Calculated properties

DFT (PBEsol) predicts that a neutral Mo vacancy in Ba2MoO4 (I4/mmm) (35-atom cell, from the pure elements) has a formation energy of 1.42 eV.
r²SCAN+D3(BJ) predicts that a neutral vacant silver site in AgRhF₄ (C2/c, no. 15) (24-atom cell, chemical potentials of the pure elements) has a formation energy of 1.12 eV.
r²SCAN+D3(BJ) predicts that a neutral Se vacancy (site 3 of 3) in Mo2SSe3 (P3m1) (24-atom cell, from the pure elements) has a formation energy of 3.17 eV.
DFT (PBEsol) gives a neutral vacant arsenic site (site 4 of 5) in GaAl₇P₃As₅ (Pm, no. 6) (32-atom cell, chemical potentials of the pure elements) a formation energy of 3.87 eV.
MACE-MPA-0 (machine-learned potential) gives a neutral vacant yttrium site (site 1 of 3) in Y₅Sc₃As₈ (R3̄m, no. 166) (32-atom cell, chemical potentials of the pure elements) a formation energy of 5.57 eV.
BEEF-vdW gives a neutral vacant zinc site in Sc₄IrCu₂Zn (R3̄m, no. 166) (32-atom cell, chemical potentials of the pure elements) (remark: doubtful: it includes the strain energy of another functional's geometry) a formation energy of 1.42 eV.
DFT (PBEsol) predicts that a neutral gold-on-yttrium antisite defect in Y₂Pt₃AuAl₄ (P4̄m2, no. 115) (30-atom cell, chemical potentials of the pure elements) has a formation energy of 3.16 eV.
DFT (r2SCAN) predicts that a neutral oxygen interstitial defect in Sc₂TeS (P6₃/mmc, no. 194) (32-atom cell, chemical potentials of the pure elements) has a formation energy of -3.11 eV.
MACE-MPA-0 (machine-learned potential) predicts that a neutral lithium interstitial defect in lanthanum ytterbium oxide (LaYbO₃) (Pnma, no. 62) (40-atom cell, chemical potentials of the pure elements) has a formation energy of -2.95 eV.
DFT (PBEsol) predicts that a neutral vacant titanium site (next to 8 Ti) in Ti₃In (Fm3̄m, no. 225) (32-site supercell, μ_Ti at the Ti-rich limit) has a formation energy of 0.97 eV.
DFT (r2SCAN) gives a neutral vacant zinc site (site 2 of 3) in CdZn₅O₆ (C222, no. 21) (24-atom cell, chemical potentials of the pure elements) a formation energy of 5.92 eV.
WC predicts that a neutral Se-on-Sn antisite in YIn2SnSe4 (P2/m) (32-atom cell, from the pure elements) (remark: doubtful: it includes the strain energy of another functional's geometry) has a formation energy of 1.40 eV.